Relaxed structures from a DFT study of H2O2 adsorbed on bare Pd(111)

They can include metastable forms and reference structures, such as a clean host or a free molecule. Learned potentials proposed many of the starting structures, and made any amorphous part.

A slab (H2O2Pd64), relaxed in r2SCAN+rVV10 with the first 32 atoms held:
68
Lattice="11.0037 0 0 -5.5019 9.5295 0 0 0 24" pbc="T T F"
Pd 0 1.589 5
Pd 2.751 1.589 5
Pd 5.503 1.589 5
Pd 8.254 1.589 5
Pd -1.375 3.971 5
Pd 1.375 3.971 5
Pd 4.127 3.971 5
Pd 6.878 3.971 5
Pd -2.751 6.354 5
Pd 0 6.354 5
Pd 2.751 6.354 5
Pd 5.503 6.354 5
Pd -4.127 8.736 5
Pd -1.375 8.736 5
Pd 1.375 8.736 5
Pd 4.127 8.736 5
Pd 1.375 0.794 7.246
Pd 4.127 0.794 7.246
Pd 6.878 0.794 7.246
Pd 9.629 0.794 7.246
Pd 0 3.177 7.246
Pd 2.751 3.177 7.246
Pd 5.503 3.177 7.246
Pd 8.254 3.177 7.246
Pd -1.375 5.559 7.246
Pd 1.375 5.559 7.246
Pd 4.127 5.559 7.246
Pd 6.878 5.559 7.246
Pd -2.751 7.942 7.246
Pd 0 7.942 7.246
Pd 2.751 7.942 7.246
Pd 5.503 7.942 7.246
Pd 0 0 9.482
Pd 2.751 -0.001 9.478
Pd 5.502 0.001 9.479
Pd -1.374 2.382 9.477
Pd 1.374 2.382 9.477
Pd 4.126 2.382 9.479
Pd 6.878 2.382 9.48
Pd 0 4.771 9.491
Pd 2.752 4.763 9.477
Pd 5.502 4.766 9.48
Pd 8.252 4.764 9.48
Pd -4.125 7.147 9.478
Pd -1.369 7.143 9.494
Pd 1.37 7.144 9.49
Pd 4.127 7.15 9.477
Pd 2.753 9.528 9.477
Pd 0.008 1.583 11.739
Pd 2.757 1.586 11.737
Pd 5.509 1.587 11.736
Pd 8.262 1.583 11.737
Pd -1.375 3.952 11.734
Pd 1.389 3.956 11.732
Pd 4.134 3.965 11.739
Pd 6.882 3.964 11.737
Pd -2.76 6.348 11.734
Pd 2.773 6.347 11.73
Pd 5.508 6.348 11.739
Pd -4.123 8.732 11.738
Pd -1.376 8.744 11.733
Pd 1.39 8.745 11.733
Pd 4.134 8.73 11.742
Pd -0.003 6.348 11.773
H 1.73 7.222 13.813
O 0.073 6.316 14.064
H 0.311 5.393 14.256
O 1.213 7.029 14.629

A slab (H2O2Pd64), relaxed in r2SCAN+rVV10 with the first 32 atoms held:
68
Lattice="11.0037 0 0 -5.5019 9.5295 0 0 0 24" pbc="T T F"
Pd 0 1.589 5
Pd 2.751 1.589 5
Pd 5.503 1.589 5
Pd 8.254 1.589 5
Pd -1.375 3.971 5
Pd 1.375 3.971 5
Pd 4.127 3.971 5
Pd 6.878 3.971 5
Pd -2.751 6.354 5
Pd 0 6.354 5
Pd 2.751 6.354 5
Pd 5.503 6.354 5
Pd -4.127 8.736 5
Pd -1.375 8.736 5
Pd 1.375 8.736 5
Pd 4.127 8.736 5
Pd 1.375 0.794 7.246
Pd 4.127 0.794 7.246
Pd 6.878 0.794 7.246
Pd 9.629 0.794 7.246
Pd 0 3.177 7.246
Pd 2.751 3.177 7.246
Pd 5.503 3.177 7.246
Pd 8.254 3.177 7.246
Pd -1.375 5.559 7.246
Pd 1.375 5.559 7.246
Pd 4.127 5.559 7.246
Pd 6.878 5.559 7.246
Pd -2.751 7.942 7.246
Pd 0 7.942 7.246
Pd 2.751 7.942 7.246
Pd 5.503 7.942 7.246
Pd 2.755 0.002 9.469
Pd 5.508 0.001 9.472
Pd -1.366 2.378 9.474
Pd 1.381 2.404 9.524
Pd 4.136 2.386 9.5
Pd 6.888 2.378 9.477
Pd -2.747 4.761 9.474
Pd 0.003 4.766 9.476
Pd 2.762 4.759 9.481
Pd 5.507 4.757 9.499
Pd -4.125 7.146 9.471
Pd -1.368 7.144 9.474
Pd 1.377 7.147 9.474
Pd 4.113 7.133 9.524
Pd -5.496 9.528 9.475
Pd 2.761 9.525 9.474
Pd 2.788 1.535 11.739
Pd 0.022 1.559 11.737
Pd 5.542 1.554 11.74
Pd 8.283 1.574 11.735
Pd -1.364 3.946 11.727
Pd 1.395 3.913 11.749
Pd 6.927 3.955 11.741
Pd -2.728 6.343 11.73
Pd -0.028 6.372 11.722
Pd 2.808 6.373 11.744
Pd 5.569 6.353 11.744
Pd -4.098 8.724 11.732
Pd -1.353 8.726 11.73
Pd 1.403 8.743 11.727
Pd 4.165 8.737 11.736
Pd 4.213 3.922 11.778
O 1.812 5.311 13.212
H 2.596 4.866 13.667
O 4.072 4.178 13.757
H 4.227 3.332 14.192

A slab (H2O2Pd64), relaxed in rev-vdW-DF2 with the first 32 atoms held:
68
Lattice="11.0752 0 0 -5.5376 9.5914 0 0 0 24.156" pbc="T T F"
Pd 0 1.599 5.033
Pd 2.769 1.599 5.033
Pd 5.539 1.599 5.033
Pd 8.308 1.599 5.033
Pd -1.384 3.997 5.033
Pd 1.384 3.997 5.033
Pd 4.154 3.997 5.033
Pd 6.923 3.997 5.033
Pd -2.769 6.395 5.033
Pd 0 6.395 5.033
Pd 2.769 6.395 5.033
Pd 5.539 6.395 5.033
Pd -4.154 8.793 5.033
Pd -1.384 8.793 5.033
Pd 1.384 8.793 5.033
Pd 4.154 8.793 5.033
Pd 1.384 0.799 7.293
Pd 4.154 0.799 7.293
Pd 6.923 0.799 7.293
Pd 9.692 0.799 7.293
Pd 0 3.198 7.293
Pd 2.769 3.198 7.293
Pd 5.539 3.198 7.293
Pd 8.308 3.198 7.293
Pd -1.384 5.595 7.293
Pd 1.384 5.595 7.293
Pd 4.154 5.595 7.293
Pd 6.923 5.595 7.293
Pd -2.769 7.994 7.293
Pd 0 7.994 7.293
Pd 2.769 7.994 7.293
Pd 5.539 7.994 7.293
Pd -0.001 0.002 9.537
Pd 2.768 0.003 9.541
Pd 5.535 0.002 9.538
Pd 8.306 0.004 9.538
Pd -1.385 2.401 9.54
Pd 1.385 2.4 9.535
Pd 4.151 2.401 9.537
Pd 6.92 2.4 9.54
Pd -2.77 4.8 9.54
Pd -0.003 4.797 9.537
Pd 2.768 4.805 9.55
Pd 5.538 4.798 9.54
Pd -4.156 7.197 9.539
Pd -1.388 7.199 9.536
Pd 1.389 7.193 9.55
Pd 4.145 7.192 9.553
Pd 0.008 1.602 11.806
Pd 2.775 1.599 11.81
Pd 5.542 1.601 11.81
Pd 8.312 1.603 11.808
Pd -1.379 3.998 11.81
Pd 1.383 3.988 11.801
Pd 4.164 3.986 11.805
Pd 6.929 3.997 11.81
Pd -2.763 6.396 11.81
Pd -0.009 6.396 11.8
Pd 5.557 6.395 11.806
Pd -4.145 8.795 11.809
Pd -1.379 8.793 11.814
Pd 1.383 8.805 11.802
Pd 4.166 8.807 11.802
Pd 2.782 6.396 11.851
H 1.021 7.221 13.941
O 2.719 6.348 14.167
H 2.514 5.404 14.356
O 1.548 7.017 14.762

A slab (H2O2Pd64), relaxed in vdW-DF2 with the first 32 atoms held:
68
Lattice="11.5682 0 0 -5.7841 10.0183 0 0 0 25.2312" pbc="T T F"
Pd 0 1.671 5.256
Pd 2.892 1.671 5.256
Pd 5.785 1.671 5.256
Pd 8.677 1.671 5.256
Pd -1.446 4.175 5.256
Pd 1.445 4.175 5.256
Pd 4.339 4.175 5.256
Pd 7.231 4.175 5.256
Pd -2.892 6.68 5.256
Pd 0 6.68 5.256
Pd 2.892 6.68 5.256
Pd 5.785 6.68 5.256
Pd -4.339 9.184 5.256
Pd -1.446 9.184 5.256
Pd 1.445 9.184 5.256
Pd 4.339 9.184 5.256
Pd 1.445 0.835 7.618
Pd 4.339 0.835 7.618
Pd 7.231 0.835 7.618
Pd 10.123 0.835 7.618
Pd 0 3.34 7.618
Pd 2.892 3.34 7.618
Pd 5.785 3.34 7.618
Pd 8.677 3.34 7.618
Pd -1.446 5.844 7.618
Pd 1.445 5.844 7.618
Pd 4.339 5.844 7.618
Pd 7.231 5.844 7.618
Pd -2.892 8.349 7.618
Pd 0 8.349 7.618
Pd 2.892 8.349 7.618
Pd 5.785 8.349 7.618
Pd 0.001 0 9.959
Pd 2.893 0.002 9.962
Pd 5.785 0 9.959
Pd 8.678 0.002 9.96
Pd -1.445 2.506 9.962
Pd 1.449 2.505 9.957
Pd 4.338 2.506 9.958
Pd 7.23 2.506 9.961
Pd -2.891 5.011 9.963
Pd -0.001 5.009 9.959
Pd 2.894 5.018 9.974
Pd 5.787 5.01 9.962
Pd -4.339 7.516 9.96
Pd -1.447 7.518 9.956
Pd 1.453 7.51 9.975
Pd 4.331 7.509 9.977
Pd 0.013 1.669 12.328
Pd 2.904 1.666 12.33
Pd 5.794 1.668 12.33
Pd 8.687 1.671 12.329
Pd -1.436 4.173 12.332
Pd 1.449 4.16 12.32
Pd 4.357 4.157 12.327
Pd 7.244 4.17 12.333
Pd -2.879 6.677 12.332
Pd -0.006 6.676 12.326
Pd 5.814 6.675 12.328
Pd -4.323 9.182 12.33
Pd -1.436 9.18 12.333
Pd 1.448 9.194 12.321
Pd 4.359 9.197 12.323
Pd 2.912 6.677 12.371
H 0.977 6.949 14.74
O 2.907 6.669 14.812
H 3.061 5.741 15.08
O 1.577 6.924 15.522

A slab (H2O2Pd64), relaxed in RPBE with the first 32 atoms held:
68
Lattice="11.2557 0 0 -5.6278 9.7477 0 0 0 24.5496" pbc="T T F"
Pd 0 1.625 5.114
Pd 2.814 1.625 5.114
Pd 5.629 1.625 5.114
Pd 8.443 1.625 5.114
Pd -1.406 4.062 5.114
Pd 1.407 4.062 5.114
Pd 4.221 4.062 5.114
Pd 7.036 4.062 5.114
Pd -2.814 6.5 5.114
Pd 0 6.5 5.114
Pd 2.814 6.5 5.114
Pd 5.629 6.5 5.114
Pd -4.221 8.936 5.114
Pd -1.407 8.936 5.114
Pd 1.407 8.936 5.114
Pd 4.221 8.936 5.114
Pd 1.407 0.812 7.412
Pd 4.221 0.812 7.412
Pd 7.035 0.812 7.412
Pd 9.85 0.812 7.412
Pd 0 3.25 7.412
Pd 2.814 3.25 7.412
Pd 5.629 3.25 7.412
Pd 8.443 3.25 7.412
Pd -1.407 5.686 7.412
Pd 1.406 5.686 7.412
Pd 4.221 5.686 7.412
Pd 7.035 5.686 7.412
Pd -2.814 8.124 7.412
Pd 0 8.124 7.412
Pd 2.814 8.124 7.412
Pd 5.629 8.124 7.412
Pd 2.811 0.003 9.693
Pd 5.623 0.002 9.69
Pd 8.439 0.004 9.69
Pd 11.252 0.002 9.691
Pd 1.405 2.439 9.689
Pd 4.217 2.44 9.69
Pd 7.031 2.439 9.692
Pd 9.846 2.44 9.693
Pd -0.005 4.876 9.69
Pd 2.811 4.883 9.701
Pd 5.626 4.876 9.691
Pd 8.438 4.877 9.693
Pd -1.41 7.315 9.69
Pd 1.41 7.31 9.704
Pd 4.212 7.31 9.702
Pd 7.03 7.314 9.691
Pd 0.002 1.627 11.993
Pd 2.815 1.625 11.995
Pd 5.627 1.625 11.996
Pd 8.442 1.627 11.994
Pd -1.407 4.063 11.995
Pd 1.402 4.056 11.988
Pd 4.225 4.054 11.99
Pd 7.037 4.061 11.995
Pd -2.813 6.5 11.995
Pd -0.008 6.5 11.991
Pd 2.817 6.498 12.041
Pd 5.637 6.498 11.99
Pd -4.218 8.938 11.994
Pd -1.406 8.936 11.999
Pd 1.402 8.944 11.99
Pd 4.225 8.945 11.988
H 1.221 7.446 14.555
O 2.839 6.443 14.715
H 2.588 5.511 14.872
O 1.702 7.136 15.354

A slab (H2O2Pd64), relaxed in rev-vdW-DF2 with the first 32 atoms held:
68
Lattice="11.0752 0 0 -5.5376 9.5914 0 0 0 24.156" pbc="T T F"
Pd 0 1.599 5.033
Pd 2.769 1.599 5.033
Pd 5.539 1.599 5.033
Pd 8.308 1.599 5.033
Pd -1.384 3.997 5.033
Pd 1.384 3.997 5.033
Pd 4.154 3.997 5.033
Pd 6.923 3.997 5.033
Pd -2.769 6.395 5.033
Pd 0 6.395 5.033
Pd 2.769 6.395 5.033
Pd 5.539 6.395 5.033
Pd -4.154 8.793 5.033
Pd -1.384 8.793 5.033
Pd 1.384 8.793 5.033
Pd 4.154 8.793 5.033
Pd 1.384 0.799 7.293
Pd 4.154 0.799 7.293
Pd 6.923 0.799 7.293
Pd 9.692 0.799 7.293
Pd 0 3.198 7.293
Pd 2.769 3.198 7.293
Pd 5.539 3.198 7.293
Pd 8.308 3.198 7.293
Pd -1.384 5.595 7.293
Pd 1.384 5.595 7.293
Pd 4.154 5.595 7.293
Pd 6.923 5.595 7.293
Pd -2.769 7.994 7.293
Pd 0 7.994 7.293
Pd 2.769 7.994 7.293
Pd 5.539 7.994 7.293
Pd 0.001 0.001 9.537
Pd 2.768 0.005 9.529
Pd 5.54 0.002 9.532
Pd -1.379 2.396 9.535
Pd 6.929 2.397 9.537
Pd -2.768 4.795 9.534
Pd 0 4.798 9.538
Pd 2.778 4.791 9.546
Pd -1.383 7.194 9.53
Pd 1.384 7.195 9.536
Pd 6.919 7.195 9.53
Pd 2.774 9.59 9.534
Pd 1.385 2.422 9.581
Pd 4.159 2.403 9.556
Pd 5.538 4.79 9.557
Pd 4.136 7.182 9.581
Pd 0.015 1.579 11.808
Pd 2.796 1.554 11.805
Pd 5.571 1.568 11.807
Pd 8.33 1.588 11.806
Pd -1.38 3.979 11.799
Pd 1.399 3.953 11.833
Pd 6.967 3.986 11.809
Pd -2.753 6.391 11.801
Pd -0.035 6.418 11.784
Pd 2.812 6.411 11.831
Pd 5.594 6.402 11.808
Pd -4.135 8.788 11.803
Pd -1.37 8.787 11.802
Pd 1.403 8.803 11.799
Pd 4.18 8.795 11.807
Pd 4.241 3.95 11.852
O 1.872 5.317 13.324
H 2.678 4.854 13.761
O 4.116 4.17 13.857
H 4.228 3.298 14.28

A slab (H2O2Pd64), relaxed in vdW-DF2 with the first 32 atoms held:
68
Lattice="11.5682 0 0 -5.7841 10.0183 0 0 0 25.2312" pbc="T T F"
Pd 0 1.671 5.256
Pd 2.892 1.671 5.256
Pd 5.785 1.671 5.256
Pd 8.677 1.671 5.256
Pd -1.446 4.175 5.256
Pd 1.445 4.175 5.256
Pd 4.339 4.175 5.256
Pd 7.231 4.175 5.256
Pd -2.892 6.68 5.256
Pd 0 6.68 5.256
Pd 2.892 6.68 5.256
Pd 5.785 6.68 5.256
Pd -4.339 9.184 5.256
Pd -1.446 9.184 5.256
Pd 1.445 9.184 5.256
Pd 4.339 9.184 5.256
Pd 1.445 0.835 7.618
Pd 4.339 0.835 7.618
Pd 7.231 0.835 7.618
Pd 10.123 0.835 7.618
Pd 0 3.34 7.618
Pd 2.892 3.34 7.618
Pd 5.785 3.34 7.618
Pd 8.677 3.34 7.618
Pd -1.446 5.844 7.618
Pd 1.445 5.844 7.618
Pd 4.339 5.844 7.618
Pd 7.231 5.844 7.618
Pd -2.892 8.349 7.618
Pd 0 8.349 7.618
Pd 2.892 8.349 7.618
Pd 5.785 8.349 7.618
Pd 2.892 0.006 9.948
Pd -1.444 7.514 9.944
Pd 0.002 0.001 9.957
Pd -1.434 2.501 9.955
Pd 1.452 2.532 10.017
Pd 4.348 2.512 9.988
Pd 7.242 2.5 9.957
Pd -2.885 5.007 9.952
Pd 0.008 5.009 9.957
Pd 2.907 5.002 9.97
Pd 5.788 5 9.983
Pd 1.451 7.51 9.954
Pd 4.321 7.496 10.017
Pd 7.227 7.514 9.95
Pd 0.007 10.017 9.95
Pd 2.902 10.012 9.955
Pd 0.028 1.639 12.333
Pd 2.939 1.608 12.333
Pd 5.846 1.613 12.33
Pd 8.719 1.648 12.327
Pd -1.427 4.15 12.319
Pd 7.309 4.152 12.328
Pd -2.87 6.672 12.32
Pd -0.055 6.714 12.288
Pd 5.863 6.677 12.335
Pd -4.31 9.174 12.323
Pd -1.426 9.175 12.32
Pd 1.478 9.185 12.319
Pd 4.382 9.18 12.331
Pd 1.471 4.103 12.361
Pd 4.48 4.091 12.39
Pd 2.96 6.703 12.356
O 1.955 5.554 13.864
O 4.357 4.373 14.421
H 2.708 5.126 14.356
H 4.682 3.587 14.89

A slab (H2O2Pd64), relaxed in RPBE with the first 32 atoms held:
68
Lattice="11.2557 0 0 -5.6278 9.7477 0 0 0 24.5496" pbc="T T F"
Pd 0 1.625 5.114
Pd 2.814 1.625 5.114
Pd 5.629 1.625 5.114
Pd 8.443 1.625 5.114
Pd -1.406 4.062 5.114
Pd 1.407 4.062 5.114
Pd 4.221 4.062 5.114
Pd 7.036 4.062 5.114
Pd -2.814 6.5 5.114
Pd 0 6.5 5.114
Pd 2.814 6.5 5.114
Pd 5.629 6.5 5.114
Pd -4.221 8.936 5.114
Pd -1.407 8.936 5.114
Pd 1.407 8.936 5.114
Pd 4.221 8.936 5.114
Pd 1.407 0.812 7.412
Pd 4.221 0.812 7.412
Pd 7.035 0.812 7.412
Pd 9.85 0.812 7.412
Pd 0 3.25 7.412
Pd 2.814 3.25 7.412
Pd 5.629 3.25 7.412
Pd 8.443 3.25 7.412
Pd -1.407 5.686 7.412
Pd 1.406 5.686 7.412
Pd 4.221 5.686 7.412
Pd 7.035 5.686 7.412
Pd -2.814 8.124 7.412
Pd 0 8.124 7.412
Pd 2.814 8.124 7.412
Pd 5.629 8.124 7.412
Pd -0.002 0.004 9.689
Pd 2.811 0.008 9.679
Pd 5.63 0.002 9.682
Pd 8.446 -0.001 9.685
Pd -1.402 2.437 9.686
Pd 4.226 2.445 9.712
Pd 7.042 2.437 9.687
Pd 1.407 2.468 9.74
Pd -2.813 4.875 9.684
Pd 0.002 4.876 9.691
Pd 2.825 4.869 9.707
Pd 5.626 4.867 9.714
Pd -1.408 7.314 9.675
Pd 1.409 7.312 9.689
Pd 4.198 7.298 9.74
Pd 7.028 7.314 9.68
Pd 0.015 1.611 11.995
Pd 2.84 1.581 11.989
Pd 5.665 1.589 11.988
Pd 8.467 1.615 11.991
Pd -1.403 4.048 11.984
Pd 1.425 4.03 12.039
Pd 7.086 4.053 11.992
Pd -2.802 6.5 11.982
Pd -0.049 6.532 11.956
Pd 2.849 6.511 12.035
Pd 5.685 6.511 11.989
Pd -4.206 8.936 11.987
Pd -1.397 8.934 11.984
Pd 1.423 8.948 11.983
Pd 4.244 8.938 11.993
Pd 4.325 4.007 12.067
O 1.933 5.39 13.568
H 2.736 4.929 13.979
O 4.242 4.208 14.097
H 4.321 3.323 14.492
